DFT results

Task: estimate the LAK result for D024 TiPt3 (P63/mmc) (r2SCAN structure).
Answer: ⟨vF⟩ 3.65 ×10⁵ m/s